Computed values

cleavage by HF jointly with H₃O⁺ in water of the Si-O bond linking Si(CH₂CH₂CF₃)(CH₃)₂ and OSiH₃ in a cluster model of a silylated oxide or low-k film, explicit solvation by 3 extra waters, 1 molar etchant in preassociated form, direct channel, not via an adduct by ωB97M-V/SMD//B3LYP-D4 (remark: this method missed its lab check) -> relative electronic energy of the pre-reactive complex (separated reactants set to zero) -38.0 kJ mol⁻¹, electronic energy of the transition state in which Si-F forms, Si-O breaks and 3 H are transferred, measured from the separated reactants 19.1 kJ mol⁻¹, relative electronic energy of the product complex (separated reactants set to zero) -50.5 kJ mol⁻¹
F⁻-induced cleavage of the Si-C bond of Si(OH)₃-CH₂F in water (cluster model of an as-deposited or plasma-treated low-k film), 3 extra explicit H2O, [etchant] = 1 M, associative pathway by ωB97M-V/SMD//B3LYP-D4 (remark: this method missed its lab check) -> relative electronic energy of the pre-reactive complex (separated reactants set to zero) -63.7 kJ mol⁻¹, electronic energy of the first transition state (Si-F bond formation) relative to the separated reactants -42.5 kJ mol⁻¹, ΔE_elec of the intermediate (adduct) vs. separated reactants -59.6 kJ mol⁻¹, ΔE(TS2, Si–C cleavage + H transfer) vs. separated reactants 56.0 kJ mol⁻¹, relative electronic energy of the product complex (separated reactants set to zero) -149.7 kJ mol⁻¹
F⁻ attack on a Hf(OH)₃-OHf(OH)₃ cluster representing HfO₂ with Hf–O bond rupture in aqueous medium, 4 additional explicit H₂O, etchant at 1 mol L⁻¹, path starting with binding of the new group at the metal center by ωB97M-V/SMD//B3LYP-D4 (remark: this method missed its lab check; includes the metal's uptake of water; the metal may hold too few waters; forms with a further bridge, which can be much lower, were left out) -> relative electronic energy of the pre-reactive complex (separated reactants set to zero) -196.0 kJ mol⁻¹, electronic energy of the first transition state (Hf-F bond formation) relative to the separated reactants -163.9 kJ mol⁻¹, reaction intermediate electronic energy (bond not yet cleaved, incoming non-water group coordinated to the metal, zero at infinitely separated reactants) -225.3 kJ mol⁻¹, Eel(TS2, Hf–O cleavage) − Eel(separated reactants) -173.6 kJ mol⁻¹, relative electronic energy of the product complex (separated reactants set to zero) -197.8 kJ mol⁻¹
aqueous-phase Al–N bond scission by HF + H₃O⁺ in the AlN model cluster Al(OH)F(H₂O)-NHAl(OH)₂(H₂O), reactants plus 3 explicit H2O, preformed etchant complex conc. 1 M, incoming group attaches to the metal first by ωB97M-V/SMD//B3LYP-D4 (remark: this method missed its lab check; includes the metal's uptake of water; the metal may hold too few waters; forms with a further bridge, which can be much lower, were left out) -> relative electronic energy of the pre-reactive complex (separated reactants set to zero) -151.7 kJ mol⁻¹, electronic energy of the first transition state (Al-F bond formation) relative to the separated reactants -139.1 kJ mol⁻¹, reaction intermediate electronic energy (bond not yet cleaved, incoming non-water group coordinated to the metal, zero at infinitely separated reactants) -177.8 kJ mol⁻¹, Eel(TS2, Al–N cleavage) − Eel(separated reactants) -126.2 kJ mol⁻¹, relative electronic energy of the product complex (separated reactants set to zero) -238.5 kJ mol⁻¹
H₃PO₄-induced Sn–O bond scission in Sn(OH)₃-OSi(OH)₃ (a cluster representing tin silicate) in water, 3 additional explicit H₂O, etchant at 1 mol L⁻¹, path starting with binding of the new group at the metal center by ωB97M-V/SMD//B3LYP-D4 (remark: this method missed its lab check; includes the metal's uptake of water; the metal may hold too few waters; forms with a further bridge, which can be much lower, were left out) -> relative electronic energy of the pre-reactive complex (separated reactants set to zero) -132.8 kJ mol⁻¹, electronic energy of the first saddle point (Sn–O bond making with H transfer) relative to the separated-reactant asymptote -93.5 kJ mol⁻¹
acid hydrolysis of the Si–F bond in Si(SiH₃)₃–F (a cluster model of halogen-etched silicon) by H₃O⁺ in aqueous solution, 6 additional explicit water molecules, 1 M etchant, direct pathway without adduct formation by ωB97M-V/SMD//B3LYP-D4 (remark: this method missed its lab check; probably too high, as the hydronium must stay beside the bond) -> relative electronic energy of the pre-reactive complex (separated reactants set to zero) -31.1 kJ mol⁻¹, electronic energy of the transition state in which Si-O forms, Si-F breaks and 2 H are transferred, measured from the separated reactants 13.4 kJ mol⁻¹, relative electronic energy of the product complex (separated reactants set to zero) -7.8 kJ mol⁻¹
the aqueous cleavage of the Si-Ge bond of Si(OH)3-GeH3 (a cluster model of SiGe) by NH2O⁻, 3 further explicit waters, etchant at 1 mol/L, associative path by ωB97M-V/SMD//B3LYP-D4 (remark: this method missed its lab check) -> relative electronic energy of the pre-reactive complex (separated reactants set to zero) -97.0 kJ mol⁻¹, electronic energy of the first transition state (Si-O bond formation) relative to the separated reactants -61.9 kJ mol⁻¹, Eel(INT1, adduct) − Eel(separated reactants) -81.3 kJ mol⁻¹, Eel(TS2, Si–Ge cleavage) − Eel(separated reactants) -73.7 kJ mol⁻¹, electronic energy change from the isolated reactants to the second intermediate (bond cleaved, center bearing a new group) -115.6 kJ mol⁻¹, relative electronic energy of TS3 (H transfer, separated reactants set to zero) -85.9 kJ mol⁻¹
Si–H bond oxidation in SiH₂(OH)-H by aqueous HO₂⁻, multistep oxidation in 1 M etchant with 3 extra explicit solvent waters by ωB97M-V/SMD//B3LYP-D4 (remark: this method missed its lab check) -> relative electronic energy of the pre-reactive complex (separated reactants set to zero) -61.6 kJ mol⁻¹, electronic energy of the first transition state (Si-O bond formation) relative to the separated reactants -33.2 kJ mol⁻¹, ΔE_elec of the intermediate (adduct) vs. separated reactants -60.9 kJ mol⁻¹, SCF energy of TS2 relative to the separated reactants, H-O bond making, Si-H and O-O bond rupture with H transfer 3.9 kJ mol⁻¹, relative electronic energy of the product complex (separated reactants set to zero) -508.8 kJ mol⁻¹
the aqueous oxidation of the Si-Ge bond of Si(GeH3)(OH)2-GeH3 (a cluster model of SiGe) by H2O2, 1 further explicit water, etchant at 1 mol/L, multistep oxidation by ωB97M-V/SMD//B3LYP-D4 (remark: this method missed its lab check) -> relative electronic energy of the pre-reactive complex (separated reactants set to zero) -32.9 kJ mol⁻¹, E_elec rel. to isolated reactants (TS1, Si-O formation, 2 × H transfer) 50.0 kJ mol⁻¹, ΔE_elec of the intermediate (adduct) vs. separated reactants 18.1 kJ mol⁻¹, ΔEel of the second saddle point vs. separated reactants, Ge-O forms, Si-Ge breaks, O-O breaks and H transfer 35.9 kJ mol⁻¹, relative electronic energy of the product complex (separated reactants set to zero) -513.0 kJ mol⁻¹
Si-N bond scission by aqueous HF in Si(NH₂)₂(OH)-NHSiH₃ (a model cluster for Si3N4), no further explicit solvent waters, etchant at 1 M, associative pathway by ωB97M-V/SMD//B3LYP-D4 (remark: this method missed its lab check) -> relative electronic energy of the pre-reactive complex (separated reactants set to zero) -42.8 kJ mol⁻¹, electronic energy of the first transition state (Si-F bond formation) relative to the separated reactants -36.3 kJ mol⁻¹, Eel(INT1, adduct) − Eel(separated reactants) -128.7 kJ mol⁻¹, ΔE(TS2, H transfer) relative to separated reactants -2.5 kJ mol⁻¹, ΔE_elec of INT2 (adduct) vs. separated reactants -67.8 kJ mol⁻¹, ΔE(TS3, Si–N cleavage) relative to isolated reactants -56.9 kJ mol⁻¹
etch reaction of GeH₂(OH)-GeH₃ with N(CH₃)₄⁺/OH⁻ (germanium cluster model, Ge-Ge bond breaking, aqueous), 3 additional explicit water molecules, 1 M preassociated etchant, associative pathway by ωB97M-V/SMD//B3LYP-D4 (remark: this method missed its lab check) -> relative electronic energy of the pre-reactive complex (separated reactants set to zero) -52.6 kJ mol⁻¹, electronic energy of the first saddle point (Ge–O bond making with H transfer) relative to the separated-reactant asymptote -16.2 kJ mol⁻¹, Eel(INT1, adduct) − Eel(separated reactants) -39.8 kJ mol⁻¹, electronic energy at the second saddle point (breaking Ge···Ge bond) with the separated reactants taken as zero 0.4 kJ mol⁻¹, electronic energy change from the isolated reactants to the second intermediate (bond cleaved, center bearing a new group) -15.0 kJ mol⁻¹, relative electronic energy of TS3 (H transfer, separated reactants set to zero) 26.2 kJ mol⁻¹
the aqueous cleavage of the Si-Ge bond of SiH2(GeH3)-GeH3 (a cluster model of SiGe) by F⁻, 2 further explicit waters, etchant at 1 mol/L, associative path by ωB97M-V/SMD//B3LYP-D4 (remark: this method missed its lab check) -> relative electronic energy of the pre-reactive complex (separated reactants set to zero) -18.2 kJ mol⁻¹, electronic energy of the first transition state (Si-F bond formation) relative to the separated reactants 1.6 kJ mol⁻¹, Eel(INT1, adduct) − Eel(separated reactants) -20.6 kJ mol⁻¹, electronic energy change from the isolated reactants to the second intermediate (bond cleaved, center bearing a new group) -1.8 kJ mol⁻¹, INT3 ΔEel vs. isolated reactants (bond broken, new group bound to the centre) -0.8 kJ mol⁻¹, Eel(TS4, H transfer) − Eel(separated reactants) 22.0 kJ mol⁻¹
Hf(OH)₃-NH₂ + HF reaction in water (Hf–N cleavage, cluster model of an oxidized Hf nitride surface), 3 additional explicit H₂O, etchant at 1 mol L⁻¹, path starting with binding of the new group at the metal center by ωB97M-V/SMD//B3LYP-D4 (remark: this method missed its lab check; includes the metal's uptake of water; the metal may hold too few waters) -> relative electronic energy of the pre-reactive complex (separated reactants set to zero) -200.6 kJ mol⁻¹, electronic energy of the first transition state (Hf-F bond formation) relative to the separated reactants -172.2 kJ mol⁻¹, reaction intermediate electronic energy (bond not yet cleaved, incoming non-water group coordinated to the metal, zero at infinitely separated reactants) -235.2 kJ mol⁻¹, Eel(TS2, Hf–N cleavage) − Eel(separated reactants) -194.6 kJ mol⁻¹, relative electronic energy of the product complex (separated reactants set to zero) -230.2 kJ mol⁻¹
aqueous oxidation of the Ge-Ge bond of GeH-Ge at a corner of a ten-atom cage cut from germanium and capped with H, as on a (111) face (a cluster model of germanium) by H2O2, single-step oxidation in 1 M etchant, 3 extra water molecules treated explicitly by ωB97M-V/SMD//B3LYP-D4 (remark: this method missed its lab check) -> relative electronic energy of the pre-reactive complex (separated reactants set to zero) -32.0 kJ mol⁻¹, relative electronic energy of the product complex (separated reactants set to zero) -372.7 kJ mol⁻¹
the aqueous cleavage of the Si-O bond of Si(OSiH3)2(O⁻)-OSiH3 (a cluster model of SiO2 in an alkali) by water, 3 further explicit waters, in pure water, associative path by ωB97M-V/SMD//B3LYP-D4 (remark: this method missed its lab check) -> relative electronic energy of the pre-reactive complex (separated reactants set to zero) -58.0 kJ mol⁻¹, electronic energy of the first saddle point (Si–O bond making with H transfer) relative to the separated-reactant asymptote -5.4 kJ mol⁻¹, ΔE_elec of the intermediate (adduct) vs. separated reactants -61.3 kJ mol⁻¹, Eel(TS2, Si–O cleavage) − Eel(separated reactants) -24.2 kJ mol⁻¹, relative electronic energy of the product complex (separated reactants set to zero) -51.4 kJ mol⁻¹
aqueous Sn-O scission with H₃PO₄ as the etching species (SnF₃-OSn(OH)₃ cluster for SnO₂), 3 additional explicit H₂O, etchant at 1 mol L⁻¹, path starting with binding of the new group at the metal center by ωB97M-V/SMD//B3LYP-D4 (remark: this method missed its lab check; includes the metal's uptake of water; the metal may hold too few waters; forms with a further bridge, which can be much lower, were left out) -> relative electronic energy of the pre-reactive complex (separated reactants set to zero) -233.7 kJ mol⁻¹, reaction intermediate electronic energy (bond not yet cleaved, incoming non-water group coordinated to the metal, zero at infinitely separated reactants) -285.9 kJ mol⁻¹, relative electronic energy of the product complex (separated reactants set to zero) -249.3 kJ mol⁻¹
the aqueous cleavage of the Ti-N bond of Ti(OH)3-NHTi(OH)3 (a cluster model of the oxidised surface of a nitride of Ti) by H3PO4, 3 further explicit waters, etchant at 1 mol/L, a path on which the metal first binds the new group by ωB97M-V/SMD//B3LYP-D4 (remark: this method missed its lab check; includes the metal's uptake of water; the metal may hold too few waters; forms with a further bridge, which can be much lower, were left out) -> relative electronic energy of the pre-reactive complex (separated reactants set to zero) -145.9 kJ mol⁻¹, electronic energy of the first transition state (Ti-O bond formation) relative to the separated reactants -129.7 kJ mol⁻¹, reaction intermediate electronic energy (bond not yet cleaved, incoming non-water group coordinated to the metal, zero at infinitely separated reactants) -172.0 kJ mol⁻¹, relative electronic energy of the product complex (separated reactants set to zero) -204.5 kJ mol⁻¹
the aqueous cleavage of the Si-C bond of SiF3-C6H5 (a cluster model of a low-k film, as made or after a plasma) by HF, 3 further explicit waters, etchant at 1 mol/L, associative path by ωB97M-V/SMD//B3LYP-D4 (remark: this method missed its lab check) -> relative electronic energy of the pre-reactive complex (separated reactants set to zero) -28.5 kJ mol⁻¹, electronic energy of the first saddle point (Si–F bond making with H transfer) relative to the separated-reactant asymptote -17.3 kJ mol⁻¹, ΔE_elec of the intermediate (adduct) vs. separated reactants -53.1 kJ mol⁻¹, second-transition-state electronic energy ΔE measured from the isolated reactants (Si–C bond scission accompanied by 2 H transfers) 59.7 kJ mol⁻¹, relative electronic energy of the product complex (separated reactants set to zero) -147.8 kJ mol⁻¹
Si–Br bond scission by OH⁻(aq) in the Si(SiH₃)₃–Br cluster representing a halogen-etched Si surface, no extra explicit waters, [etchant] = 1 mol/L, direct path with no adduct formed by ωB97M-V/SMD//B3LYP-D4 (remark: this method missed its lab check; with so few waters the separated reactants lie too high, so the etchant seems too reactive) -> relative electronic energy of the pre-reactive complex (separated reactants set to zero) -8.9 kJ mol⁻¹, relative electronic energy of the product complex (separated reactants set to zero) -175.8 kJ mol⁻¹
H₃O⁺-assisted aqueous hydrolysis of the Zr-O bond in the Zr silicate cluster Zr(OSiH₃)₂(OH)-OSiH₃, with 3 extra water molecules treated explicitly, 1 mol L⁻¹ etchant, via hydrolysis by ωB97M-V/SMD//B3LYP-D4 (remark: this method missed its lab check; includes the metal's uptake of water; the metal may hold too few waters; forms with a further bridge, which can be much lower, were left out) -> relative electronic energy of the pre-reactive complex (separated reactants set to zero) -141.5 kJ mol⁻¹, relative electronic energy of the Zr–O cleavage transition state (separated reactants as zero) -86.7 kJ mol⁻¹, relative electronic energy of the product complex (separated reactants set to zero) -102.2 kJ mol⁻¹
F⁻ attack on a GaCl₂(H₂O)-NHGa(OH)₂(H₂O) cluster representing GaN with Ga–N bond rupture in aqueous medium, 3 additional explicit H₂O, etchant at 1 mol L⁻¹, path starting with binding of the new group at the metal center by ωB97M-V/SMD//B3LYP-D4 (remark: this method missed its lab check; includes the metal's uptake of water; the metal may hold too few waters; forms with a further bridge, which can be much lower, were left out) -> relative electronic energy of the pre-reactive complex (separated reactants set to zero) -82.0 kJ mol⁻¹, E_elec rel. to isolated reactants (TS1, Ga-F formation, 2 × H transfer) -55.9 kJ mol⁻¹, reaction intermediate electronic energy (bond not yet cleaved, incoming non-water group coordinated to the metal, zero at infinitely separated reactants) -88.1 kJ mol⁻¹, Eel(TS2, Ga–N cleavage) − Eel(separated reactants) -29.3 kJ mol⁻¹, relative electronic energy of the product complex (separated reactants set to zero) -106.2 kJ mol⁻¹
the aqueous cleavage of the Si-O bond of Si(CH3)2(OH)-OSiH3 (a cluster model of a low-k organosilicate) by HF with HCl, 3 further explicit waters, etchant at 1 mol/L, its parts already together, associative path by ωB97M-V/SMD//B3LYP-D4 (remark: this method missed its lab check) -> relative electronic energy of the pre-reactive complex (separated reactants set to zero) -47.4 kJ mol⁻¹, electronic energy of the first saddle point (Si–F bond making with H transfer) relative to the separated-reactant asymptote -1.7 kJ mol⁻¹, Eel(INT1, adduct) − Eel(separated reactants) -16.9 kJ mol⁻¹, ΔE(TS2, H transfer) relative to separated reactants -10.2 kJ mol⁻¹, ΔE_elec of INT2 (adduct) vs. separated reactants -15.6 kJ mol⁻¹, electronic energy of the third transition state (Si–O bond breaking with hydrogen transfer) with respect to the isolated reactants -12.1 kJ mol⁻¹
H₃PO₄-assisted hydrolysis of the Si–Ge bond in the SiGe cluster model Si(GeH₃)₃-GeH₃ in aqueous solution, 3 additional explicit water molecules, 1 M etchant, direct pathway without adduct formation by ωB97M-V/SMD//B3LYP-D4 (remark: this method missed its lab check) -> relative electronic energy of the pre-reactive complex (separated reactants set to zero) -28.2 kJ mol⁻¹, Eel(INT, bond broken, new group on the center) − Eel(separated reactants) 78.4 kJ mol⁻¹, Eel(TS2, 2 H transfers) − Eel(separated reactants) 94.3 kJ mol⁻¹, relative electronic energy of the product complex (separated reactants set to zero) -45.3 kJ mol⁻¹
the aqueous cleavage of the Hf-O bond of Hf(OH)3-OHf(OH)3 (a cluster model of HfO2) by acid hydrolysis with H3O⁺, 2 further explicit waters, etchant at 1 mol/L, hydrolysis by ωB97M-V/SMD//B3LYP-D4 (remark: this method missed its lab check; includes the metal's uptake of water; the metal may hold too few waters; forms with a further bridge, which can be much lower, were left out) -> relative electronic energy of the pre-reactive complex (separated reactants set to zero) -179.4 kJ mol⁻¹, relative electronic energy of the Hf–O cleavage transition state (separated reactants as zero) -121.4 kJ mol⁻¹, relative electronic energy of the product complex (separated reactants set to zero) -129.8 kJ mol⁻¹
the aqueous cleavage of the Sn-O bond of Sn(OH)3-OSn(OH)3 (a cluster model of SnO2) by acid hydrolysis with H3O⁺, 4 further explicit waters, etchant at 1 mol/L, hydrolysis by ωB97M-V/SMD//B3LYP-D4 (remark: this method missed its lab check; includes the metal's uptake of water; the metal may hold too few waters; forms with a further bridge, which can be much lower, were left out) -> relative electronic energy of the pre-reactive complex (separated reactants set to zero) -197.2 kJ mol⁻¹, electronic energy of the transition state relative to the separated reactants (Sn-O breaks and 2 H transfers) -132.1 kJ/mol
aqueous Si-N scission with H₃PO₄ as the etching species (SiF₃-NHCH₃ cluster for SiCN), 3 extra explicit H2O, [etchant] = 1 M, associative pathway by ωB97M-V/SMD//B3LYP-D4 (remark: this method missed its lab check) -> relative electronic energy of the pre-reactive complex (separated reactants set to zero) -29.2 kJ mol⁻¹, Eel(INT1, adduct) − Eel(separated reactants) -45.2 kJ mol⁻¹, Eel(TS2, 2 H transfers) − Eel(separated reactants) -43.1 kJ mol⁻¹, ΔE_elec of INT2 (adduct) vs. separated reactants -122.7 kJ mol⁻¹, relative electronic energy of TS3 (Si–O bond forming, separated reactants = 0) -112.0 kJ mol⁻¹, ΔE(IM3, adduct) relative to separated reactants -151.4 kJ mol⁻¹
aqueous acid attack by H₃O⁺ on cluster-modeled CdSe (Cd(OH)(H₂O)₂-SeH) with hydrolytic Cd-Se bond rupture, with 3 extra water molecules treated explicitly, 1 mol L⁻¹ etchant, via hydrolysis by ωB97M-V/SMD//B3LYP-D4 (remark: this method missed its lab check; includes the metal's uptake of water; the metal may hold too few waters) -> relative electronic energy of the pre-reactive complex (separated reactants set to zero) -129.0 kJ mol⁻¹, relative electronic energy of the product complex (separated reactants set to zero) -84.9 kJ mol⁻¹
Ge–O bond-breaking reaction in the etching of SiGe oxide by aqueous HF with H₃O⁺, modeled by the Ge(OH)F₂-OSiH₃ cluster, 3 additional explicit water molecules, 1 M preassociated etchant, associative pathway by ωB97M-V/SMD//B3LYP-D4 (remark: this method missed its lab check) -> relative electronic energy of the pre-reactive complex (separated reactants set to zero) -36.6 kJ mol⁻¹, electronic energy of the first saddle point (Ge–F bond making with H transfer) relative to the separated-reactant asymptote -34.8 kJ mol⁻¹, Eel(INT1, adduct) − Eel(separated reactants) -83.2 kJ mol⁻¹, ΔE(TS2) relative to separated reactants, Ge-O bond formation with H transfer -54.9 kJ mol⁻¹, ΔE_elec of INT2 (adduct) vs. separated reactants -104.6 kJ mol⁻¹, electronic energy change from the separate reactants to transition state 3 (2 hydrogen transfers) -80.9 kJ mol⁻¹
Si-Si bond cleavage in SiH(SiH₃)₂-SiH₃ (a cluster model of silicon) by F⁻ in aqueous solution, 1 explicit waters beyond the reactants, c(etchant) = 1 mol/L, associative by ωB97M-V/SMD//B3LYP-D4 (remark: this method missed its lab check; with so few waters the separated reactants lie too high, so the etchant seems too reactive) -> relative electronic energy of the pre-reactive complex (separated reactants set to zero) -29.7 kJ mol⁻¹, Eel(INT1, adduct) − Eel(separated reactants) -28.8 kJ mol⁻¹, electronic energy at the second saddle point (breaking Si···Si bond) with the separated reactants taken as zero 29.8 kJ mol⁻¹, electronic energy change from the isolated reactants to the second intermediate (bond cleaved, center bearing a new group) 22.4 kJ mol⁻¹, ΔE_elec of TS3 relative to the reactant asymptote, Si-O bond formation and single H transfer 35.5 kJ mol⁻¹, relative electronic energy of the product complex (separated reactants set to zero) -89.7 kJ mol⁻¹
aqueous Si-O scission with HF as the etching species (Si(OH)₃-OSi(OH)₂F cluster for SiO₂), 3 extra explicit H2O, [etchant] = 1 M, associative pathway by ωB97M-V/SMD//B3LYP-D4 (remark: this method missed its lab check) -> relative electronic energy of the pre-reactive complex (separated reactants set to zero) -56.2 kJ mol⁻¹, E_elec rel. to isolated reactants (TS1, Si-F formation, 2 × H transfer) -25.8 kJ mol⁻¹, Eel(INT1, adduct) − Eel(separated reactants) -52.3 kJ mol⁻¹, ΔE(TS2, H transfer) relative to separated reactants -37.2 kJ mol⁻¹, ΔE_elec of INT2 (adduct) vs. separated reactants -39.0 kJ mol⁻¹, ΔE(TS3, Si–O cleavage) relative to isolated reactants -36.8 kJ mol⁻¹
aqueous cleavage of the Si-Si bond of SiH(OSiH3)(SiH3)-SiH3 (a cluster model of silicon's native oxide) by HF with H3O⁺, explicit solvation by 3 extra waters, 1 molar etchant in preassociated form, direct channel, not via an adduct by ωB97M-V/SMD//B3LYP-D4 (remark: this method missed its lab check) -> relative electronic energy of the pre-reactive complex (separated reactants set to zero) -30.9 kJ mol⁻¹, electronic energy of the transition state relative to the separated reactants (Si-F forms, Si-Si breaks and 4 H transfers) 49.5 kJ/mol, relative electronic energy of the product complex (separated reactants set to zero) -141.7 kJ mol⁻¹
aqueous oxidation of the Si-H bond of SiH(NH2)2-H (a cluster model of hydrogen-rich nitride or polysilazane) by peracetic acid, multistep oxidation in 1 M etchant with 3 extra explicit solvent waters by ωB97M-V/SMD//B3LYP-D4 (remark: this method missed its lab check) -> relative electronic energy of the pre-reactive complex (separated reactants set to zero) -22.3 kJ mol⁻¹, ΔE_elec of the intermediate (adduct) vs. separated reactants -88.4 kJ mol⁻¹, ΔE_TS2 vs. isolated reactants, H-O formation + Si-H scission + O-O scission -25.7 kJ mol⁻¹, relative electronic energy of the product complex (separated reactants set to zero) -579.0 kJ mol⁻¹